DFT results

We ran anisotropic Eliashberg theory in r2SCAN on AlHf4N3 (aluminum hafnium nitride) (P63/mmc) and found that its T_c (anisotropic Eliashberg, r2SCAN) is 0.7 K. We ran anisotropic Eliashberg theory in r2SCAN on Nb5Sb4 (I4/m) and found that its T_c (anisotropic Eliashberg, r2SCAN) is 0.2 K. In experiments on Nb5Sb4 (I4/m), the superconducting temperature is 8.6 K. We ran anisotropic Eliashberg theory in r2SCAN on ErPtGe (erbium platinum germanide) (Pnma) and found that its T_c (anisotropic Eliashberg, r2SCAN) is 1.0 K. When the Ca-Cu compound Ca4Cu (C2/m) is calculated with anisotropic Eliashberg theory in r2SCAN, the T_c (anisotropic Eliashberg, r2SCAN) is 0.0 K. When the Hf-Zr-Zn compound HfZr5Zn4 (P4mm) is calculated with anisotropic Eliashberg theory in r2SCAN, the T_c (anisotropic Eliashberg, r2SCAN) is 0.1 K. When Y6Ag2In (Immm) is calculated with anisotropic Eliashberg theory in r2SCAN, the T_c (anisotropic Eliashberg, r2SCAN) is 0.9 K. We ran anisotropic Eliashberg theory in r2SCAN on the Tm-Ni-Sn compound Tm2Ni2Sn (P4/mbm) and found that its T_c (anisotropic Eliashberg, r2SCAN) is 0.2 K. When Ag3O (silver oxide) (P-31m) is calculated with anisotropic Eliashberg theory in r2SCAN, the T_c (anisotropic Eliashberg, r2SCAN) is 0.0 K.